First-principles data

formula & space group & case & theory & remark & result \\
\hline
gas-phase reaction BH2Br → BBr + H2 & - & - & RPBE//PBE0-D3(BJ) & not checked against measurements & enthalpy change for the reaction at 298 K 259.0 kJ mol⁻¹ \\
P42/nmc-phase Hf0.5Zr0.5O2 whose cation sites are 18.8% Bi and whose O sites are 4.69% vacant, the vacancies compensating the dopant & - & relaxed lattice parameters and positions (zero stress), one Hf13Zr13Bi6O61 SQS, no configurational averaging & LDA & the same calculation in r2SCAN+rVV10 missed its lab check; the tetragonal cell is distorted, and is tetragonal only on average & mean strain-clamped static permittivity, electronic plus ionic 36.8; smallest principal component of the clamped static dielectric tensor 32.9; median principal value of the static relative permittivity tensor, constant strain 35.9; highest principal component of the static clamped-strain permittivity 41.7 \\
In-Ga-O in the amorphous phase (In:Ga at. ratio 3:1) & - & In atom (bonded to 5 O; 3.93 Å from the defect) at an O vacancy holding one H (charge -1; as H on metal; the missing O was bonded to 3 In and 1 Ga; nearest metals Ga at 1.3 Å, In at 1.7 Å, In at 2.6 Å, In at 2.6 Å and In at 3.7 Å) & r²SCAN & not checked against measurements; a learned potential made the glass; metals trap two of the electrons, and in HSE06 such forms are almost never as stable as charge +1; without the cell's charged background, about 0.2 eV higher per unit of positive charge; with the core hole its sign may differ & initial-state In 1s core-level shift (CLS) from the mean In binding energy in the defect-free film 0.18 eV; initial-state In 1s core-level binding energy shift relative to the same atom in the defect-free structure 0.01 eV \\
Ti2AlC & P6_3/mmc, No. 194 & V_Ti–O complex & PBEsol on rescaled r2SCAN geometries & not checked against measurements; the lone vacancy reconstructs, with one Al atom moved from its own site to a site of Ti & log10 of the vacancy-to-host-atom ratio at which half of the oxygen is trapped at 100 °C -8.8; log10 of the vacancy-to-host-atom ratio at which half of the oxygen is trapped at 400 °C -5.2; log10 of the vacancy-to-host-atom ratio at which half of the oxygen is trapped at 800 °C -3.5 \\
cubic Sc2O3 & Ia-3, No. 206 & Ge_Sc, site 8a, first coordination shell 6 × O, average site–O distance 2.12 Å & r2SCAN with HSE06 band edges & this method missed its lab check on levels & ZPL position for hole capture by a center of charge -1 3.67 eV; Franck-Condon shift d_FC for capture of a hole by a center of charge -1 1.38 eV; mean phonon energy ħω for hole capture at q = -1 52 meV; lower-bound Huang-Rhys factor for capture of a hole by the defect with charge -1 26.5; classical barrier for nonradiative hole capture in charge state -1 0.94 eV; full width at half maximum of the emission band at room temperature for hole capture at charge -1 0.72 eV \\
pristine Ru(0001) & - & (1-ethyl-1,4-cyclohexadiene)(ethylbenzene)ruthenium adsorbed on a full inhibitor layer of (dimethylamino)trimethylsilane (bound by SiMe3(NMe2) → SiC5H14N* + ½ H2; 1.9 per nm²), less one molecule per cell,, 1.57 nm² supercell & transition-state theory on optB88-vdW//r2SCAN+rVV10 & not checked against measurements; with estimated vibrations & activation energy of non-dissociative desorption at 250 °C (Arrhenius) 1.28 eV; decadic logarithm of the molecular desorption rate constant in s⁻¹ at 150 °C 1.9; decadic logarithm of the molecular desorption rate constant in s⁻¹ at 250 °C 4.8; decadic logarithm of the molecular desorption rate constant in s⁻¹ at 350 °C 6.8 \\
Si & - & Be_Si, q = -2 & HSE & - & Be-Si bond length (4 nearest Si atoms) 2.20 angstrom; spring constant along the Be–Si axis for each of the 4 nearest Si atoms 5.9 eV/Å² \\
pristine W(110) & - & HfCl4 adsorbed on a full inhibitor layer of acetic acid (bound by AcOH → C2H3O2* + ½ H2; 7.4 per nm²), less one molecule per cell,, 1.48 nm² supercell & optB88-vdW//r2SCAN+rVV10 & not checked against measurements; a better pose may have been missed & non-dissociative adsorption energy (negative if bound) -0.47 eV \\
aqueous cleavage of the Si-N bond of Si(NH2)2F-NHSiH3 (a cluster model of silicon nitride) by HO2⁻ (keeping its O-O bond) & - & explicit solvation by 3 further H2O, 1 mol dm⁻³ etchant, by an associative mechanism & ωB97M-V/C-PCM//B3LYP-D4 & this method missed its lab check; the change with temperature is unreliable; probably overstates the barrier, as another protonated group would leave first; ωB97M-V's Si-N barriers are far below those from measured etch rates & base-10 logarithm of the per-bond Eyring rate in s⁻¹ at 80 °C and an etchant concentration of 1 mol L⁻¹ 5.3 \\
wurtzite Al0.75Sc0.25N with 8.33% Y on the cation sublattice & - & (0001) film, -2% epitaxial strain, one Al32Sc12Y4N48 SQS supercell & GGA-PBEsol & not checked against measurements & a-axis lattice parameter 3.224 angstrom; c-axis lattice parameter 5.133 angstrom \\
glassy InGaZnO4 & - & reaction In-O + H2O → In-OH + H-O of one molecule with one In-O bond, one scissile bond of 2.12 Å picked for a low-energy TS, attacked In centre bearing 6 O, departing O bearing 1 Zn and 2 In at 116° and 138° to the scissile bond & transition-state theory on r2SCAN+rVV10 & not checked against measurements; a learned potential made the glass; other bonds change too; includes the molecule's move from another atom, where it may react more easily; the attacked bond doesn't fully break; no tunnelling or back reaction & log10(A/s⁻¹) at 25 °C (ZPE term included in A) 14.1; log10(A/s⁻¹) at 400 °C (ZPE term included in A) 13.4; log10(A/s⁻¹) at 900 °C (ZPE term included in A) 13.2 \\
the aqueous cleavage of the Si-O bond of Si(OSiH3)2Cl-OSiH3 (a cluster model of SiO2) by F⁻ & - & 3 further explicit waters, etchant at 1 mol/L, associative path & PBE0-D3(BJ)/SMD//B3LYP-D4 & this method missed its lab check; a lower path may exist & maximum Gibbs energy rise from the reactants or any minimum to a later transition state at 25 °C 93.3 kJ mol⁻¹; base-10 logarithm of the per-bond Eyring rate in s⁻¹ at 25 °C and an etchant concentration of 1 mol L⁻¹ -3.6 \\
amorphous Ta2O5 surface bearing 4.7 OH groups per nm² & - & dicarbonyl(cyclopentadienyl)(ethyl)ruthenium adsorbed, 10 Pa gas pressure, 1.27 nm² cell & transition-state theory on rev-vdW-DF2//r2SCAN+rVV10 & not checked against measurements; one patch of a glass that a learned potential made; the slab has a lower form & log10 of the equilibrium fractional coverage by the intact molecule at 250 °C, ignoring reactions -5.7 \\
a free-standing (001) film of 6 cation layers cut from polar orthorhombic (Pca21) HfO2 & - & polar axis c, 1×2 cell, with 2 × (OH⁻ added on the positive face and H⁺ added on the negative face) per 52 Å² cell & PBEsol on r2SCAN+rVV10 geometries & not checked against measurements; sensitive to the arrangement of H & vacuum-level shift on going from the negatively to the positively polarised face 1.03 eV \\
Mg+Hf co-substituted rocksalt GaN (cation-site fractions: 8.33% Mg, 8.33% Hf) & - & relaxed lattice parameters and positions (zero stress), one Ga40Mg4Hf4N48 SQS, no configurational averaging & r2SCAN+rVV10 & - & effective coordination of N atoms 5.9; mean bond length of nitrogen atoms 2.124 angstrom \\
Ni(CH3N(CH2)CH2CH(CH3)O) adsorbed on Ni-terminated δ-Ni2Si(100) (axes b < a < c) & - & - & optB88-vdW//rev-vdW-DF2 & the same calculation in rev-vdW-DF2 missed its lab check & formation energy relative to Ni(s), CH4(g), NH3(g), H2O(g) and H2(g) 3.46 eV \\
gaseous Co(CO)3(NO) & - & name: tricarbonyl(nitrosyl)cobalt & ωB97X-D3(BJ) & - & Co–C distance (center to ligand) 1.846 angstrom; Co–N separation 1.682 angstrom; angle subtended at Co by two C atoms 102 °; angle C-Co-N 116 ° \\
isolated V⁰–Pd⁰ atom pair & - & lowest state found, classical two-body scattering using the repulsive portion of V(R), COM collision energy & scalar-relativistic MP2 & not checked against measurements; less sure, as one determinant describes the pair poorly; far from CCSD(T), as second order isn't enough & σ_m at 100 eV 3.77 Å²; σ_m at 300 eV 2.42 Å²; σ_m at 1000 eV 1.37 Å²; σ_m at 3000 eV 0.714 Å² \\
pristine Mo(110) & - & reaction Mo(NMe2)4 → Mo(NMe2)3* + NMe2* (Mo(NMe2)4 = tetrakis(dimethylamido)molybdenum) at a full inhibitor layer of bis(dimethylamino)dimethylsilane (bound by SiMe2(NMe2)2 → SiC6H17N2* + ½ H2; 2.0 per nm²), 10 Pa gas pressure, 1.54 nm² cell & transition-state theory on rev-vdW-DF2//r2SCAN+rVV10 & not checked against measurements; a product has no bond to the surface, and might desorb; an unconfirmed saddle; its electronic state is in doubt; the inhibitors move aside, over an unknown barrier; the product can fall back, so it assumes a further step that takes 1 s; with estimated vibrations & lg(r_net / s⁻¹) per site, competing pathways excluded, T = 150 °C -26.4; lg(r_net / s⁻¹) per site, competing pathways excluded, T = 250 °C -24.4; lg(r_net / s⁻¹) per site, competing pathways excluded, T = 350 °C -23.3 \\
Ir & - & (V_Ir + Ge_Ir) complex, in the lowest-lying minimum on its diffusion path & GGA-PBEsol & this method missed its lab check & defect relaxation volume -4.6 Å^3 \\
the gas-phase abstraction SiHCl3 + CH3 → SiHCl2 + CH3Cl & - & - & transition-state theory with Eckart tunneling on PBE0-D3(BJ)//ωB97X-D3(BJ) & - & decadic logarithm of the reaction rate constant in cm³ per molecule per second at 100 °C in the high-pressure limit -28.5; decadic logarithm of the reaction rate constant in cm³ per molecule per second at 200 °C in the high-pressure limit -25.1; decadic logarithm of the reaction rate constant in cm³ per molecule per second at 300 °C in the high-pressure limit -22.8; decadic logarithm of the reaction rate constant in cm³ per molecule per second at 400 °C in the high-pressure limit -21.2 \\
Cu2O(100) with 5.6 bridging OH per nm² (a model of copper's native oxide) versus amorphous SiO2 with 4.1 OH per nm² & - & initial uptake of (cyclopentadienyl)tris(dimethylamido)hafnium with no inhibitor, precursor at 10 Pa & transition-state theory on r2SCAN+rVV10 (no better than guessing on published processes) & this method missed its lab check on sticking probabilities; first steps on ideal surfaces, not a film's selectivity; one patch of a glass that a learned potential made; the slab has a lower form; this approach missed its lab check on selectivity & log₁₀ of the uptake selectivity ratio, oxidized Cu over SiO2, at 150 °C 0.0; log₁₀ of the uptake selectivity ratio, oxidized Cu over SiO2, at 250 °C 0.0; log₁₀ of the uptake selectivity ratio, oxidized Cu over SiO2, at 350 °C -0.1 \\
isolated indium adatom on an unsupported 2H-WSe2 monolayer & - & - & rev-vdW-DF2 & not checked against measurements & E_form of the neutral state, In-rich limit (μ_In = bulk In) 1.46 eV \\
a-InGaZnO (In:Ga:Zn = 2:2:1) & - & O atom (bonded to 1 In, 2 Ga and 1 Zn; 3.78 Å from the defect) at interstitial H (charge +1; as a hydroxyl; nearest metals In at 2.4 Å, In at 2.6 Å, Ga at 2.7 Å, In at 3.1 Å and In at 3.3 Å) & LAK on r2SCAN geometries & such values missed their lab check; a learned potential made the glass; includes a lasting rearrangement of the glass & ¹⁷O quadrupolar coupling constant C_Q -2.16 MHz \\